DFT results

wurtz-stannite Ag2HgGeS4(120) | r2SCAN | specific surface energy: 0.20 J/m^2
Ta [R-3m, no. 166] | r2SCAN, with independent particles | film extinction coefficient at 193 nm: 2.68 | film RI at 193 nm: 2.18
MnNiAs [Pnma] | r2SCAN | maximum atomic magnetic moment μ_max: 3.92 Bohr magnetons | magnetic polarization J: 1.12 T | unsigned degree of spin polarisation at E_F: 78 % | energy gain of the FM state over the most stable alternative spin configuration: 18 meV per magnetic atom
Hg3CdSe4 [Pmn21, no. 31] | Boltzmann equation in r2SCAN+rVV10 | mean relative phonon linewidth at 300 K (BTE, r2SCAN): 13.41 %
Sr2Al2O5 [Ima2, no. 46] | HSE06 | electronic dielectric constant: 3.19 | min ω_opt(Γ): 113 1/cm | highest zone-centre phonon wavenumber with the longitudinal-optical (LO) correction: 894 1/cm
Bi3InSe6 [R3m, no. 160] | HSE06 with spin-orbit coupling where it matters, averaged at 300 K, over all directions | average hole effective mass (HSE06): 0.37 mₑ
Fe7Ni5 [P4/mmm, no. 123] | r2SCAN, with independent particles | film extinction coefficient at 193 nm: 1.63 | film RI at 193 nm: 1.06
TlBa2TaO6 [Fm-3m, no. 225] | r2SCAN | D_calc: 8.38 g/cm^3 | signed distance to the hull of all other phases (positive above): -35 meV/atom | E_coh: 5.79 eV/atom
Ra3Lu4O9 [R-3, no. 148] | HSE06 | theoretical direct band gap: 4.58 eV
Mg2Ni3O8(01-15) [R-3m, no. 166], non-spin-polarized | r2SCAN+U (remark: may be polar) | specific surface energy: 1.52 J/m^2
SrMg5Bi4 [P-3m1] | HSE06 (remark: without spin-orbit coupling) | theoretical E_g: 0.59 eV
GaV3O9 [C2/c, no. 15] | r2SCAN+U | average volume per atom: 15.0 Å³/atom